Calculated properties

At the r²SCAN level, LiGe2Br5 (Imm2) shows an electronic permittivity by r2SCAN of 5.09. At the r²SCAN level, Al7B18 (P6/mmm) shows a volume of 8.9 Å³/atom. At the PBEsol level, Sr7Zr4Nb4O24 (R3) shows a lowest plasma frequency of any direction of 2.38 eV, a highest plasma frequency of any direction of 2.43 eV, a plasma frequency along a of 2.38 eV, a plasma frequency along b of 2.38 eV, a plasma frequency along c of 2.43 eV and a root-mean-square Fermi velocity of 3.82 10⁵ m/s. According to r²SCAN, Li6Zn2In4Ga8Se12S5 (P-3m1) has a calculated Kane energy of the transition across the least direct gap of 1.66 eV. According to PBE0, HfO2 (Pnma) has a static dielectric constant of 14.9. Experiment gives HfO2 (phase not stated) a static permittivity of 24. At the r²SCAN+rVV10 level, BiSb2As (Pmn21) shows a volume of 29.2 Å³/atom. According to r²SCAN+U, AlMoO3 (R3c) (temperature: 300) (remark: without scattering by spins) has a lattice thermal conductivity in its best direction at 300 K by the Boltzmann equation in r2SCAN+U of 14.95 W/(m K), a mean lattice thermal conductivity with one isotope of each element at 300 K by the Boltzmann equation in r2SCAN+U of 13.97 W/(m K), a lattice thermal conductivity along a at 300 K by the Boltzmann equation in r2SCAN+U of 12.94 W/(m K), a lattice thermal conductivity along b at 300 K by the Boltzmann equation in r2SCAN+U of 12.94 W/(m K) and a lattice thermal conductivity along c at 300 K by the Boltzmann equation in r2SCAN+U of 14.95 W/(m K). According to r²SCAN+rVV10, the (10-11) surface plane of SrIn2As2 (P63/mmc) has a surface energy of 0.86 J/m2. At the r²SCAN+D4 level, Ti2CH2 (P-3m1) shows a density of 4.43 g/cm³, an energy above competing phases of -105 meV/atom and a states at Fermi level of 0.17 per eV per atom. At the a thermal average over PBEsol's bands (fitted to HSE06's) level, KYTe2 (R-3m) (carriers: electrons) shows an electrons' conductivity mass on HSE06's bands of 0.522 mₑ. At the r²SCAN+rVV10 level, CdZn3Sb8O16 (P2) shows a formation energy of -1.46 eV/atom. At the r²SCAN level, the (331) surface plane of Ru2MnGe (Fm-3m) shows a surface energy of 2.45 J/m2. At the r²SCAN+rVV10 level, TlSbSe2 (C2/c) shows a bulk modulus of 26 GPa. At the r²SCAN level, Ta2NiRuB4 (Cm) shows a calculated band gap of 0.00 eV. At the r²SCAN level, MnGeN2 (I-42d) shows a density of 5.51 g/cm³ and a cohesive energy of 4.58 eV/atom. In the lab, MnGeN2 (MgGeN2 type, orthorhombic, Pna21) shows a density of 5.15 g/cm³ (hydrostatic displacement in CCl4). At the r²SCAN+U level, Cr2P2O7 (C2/c) shows a bulk modulus of 91 GPa.